First-principles data

At the r2SCAN level, a neutral Ca vacancy in CaAg9In2 [R-3m] (Ca-rich) shows a formation energy E_f of 2.48 eV. At the r2SCAN with HSE06 band edges level, a Sn vacancy (VSn) in PtRuSn2Ta2 [I-42d] (remark: further charges may be stable) shows an E_ZPL (electron capture, initial charge +1) of 0.83 eV, a reorganisation energy λ for electron capture by a centre of charge +1 of 0.10 eV, an emission maximum assuming radiative electron capture by a center of charge +1 of 0.73 eV and an emission linewidth at room temperature for electron capture by the +1 charge state of 0.17 eV. According to r2SCAN+rVV10, the (100) facet of AgBi2F12 [P-1] (F termination above 2 F) has an outward displacement of the outermost F atoms relative to the slab centre of 0.03 Å. At the r2SCAN with HSE06 band edges level, a Ge-on-As substitution (GeAs) in As6Ca5Ga2 [Pbam] (Wyck. 4h, x/a = 0.02, y/b = 0.41, z/c = 0.5, allowed chemical potentials that minimize the defect's E_f) (remark: further charges may be stable) shows a defect formation enthalpy with the Fermi energy at midgap of 0.47 eV. According to HSE06, a Se vacancy (VSe) in antifluorite disodium selenide (remark: further charges may be stable) has a (2+/+) double donor level above the valence band of 1.39 eV, a (2+/+) double donor level below the conduction band of 1.66 eV, a (+/0) donor level above the valence band of 2.28 eV and a (+/0) donor level below the conduction band of 0.76 eV. At the r2SCAN level, a neutral Al vacancy in Ni20AlB14 [Fm-3m] (Al-rich) shows an energy of formation with atoms fixed at their unrelaxed positions of 2.82 eV and a total moment difference (final − initial) of 0.0 μB. At the r2SCAN with HSE06 band edges level, a N-on-O substitution (NO) in RbOH·H2O [Cmc21] (Wyck. 4a, frac. coords. 0 0.47 0.1) shows an E_ZPL (electron capture, initial charge 0) of 3.88 eV, a reorganisation energy λ for electron capture by a centre of charge 0 of 2.62 eV, a mean phonon energy E_ph for capture of an electron by the 0 charge state of 100 meV, a lower bound on the Huang–Rhys factor S for electron capture in charge state 0 of 26.2, a classical energy barrier to non-radiative electron capture by the defect in charge state 0 of 0.15 eV and an emission maximum assuming radiative electron capture by a center of charge 0 of 1.26 eV. According to r2SCAN, the (111) facet of Heusler AlCo2Ti (half a plane of Ti termination above Co) has an outward displacement of the outermost Ti atoms relative to the slab centre of -0.15 Å.